Computed values

With r2SCAN meta-GGA, we obtain for ZrNiRhZn (F-43m) an atomic volume of 15 Å³ per atom.